DFT results

Calculations on the gallium aluminum oxide Ga$_{4}$Al$_{2}$O$_{9}$ (P-3c1, no. 165) with r²SCAN yield a calculated Kane energy E$_{P}$ of the lowest direct interband transition of 3.14 eV.

Calculations on Hg2GeSiP4 (I-4) (gap: HSE06, wavelength: 589, thickness: 500) with r²SCAN yield a calculated Kane energy E$_{P}$ of the lowest direct interband transition of 3.85 eV.